Computed values

## monoclinic ZrO2 [P21/c], Ni on Zr's site, net spin 2 μB at charge +2 and 1 μB at charge +1, in a metastable form at charge +2
HISS results
remark: the same atoms are lower as another defect; a lower electronic state was found; such values missed their lab check
emission FWHM at 0 K for electron capture in charge state +2: 0.59 eV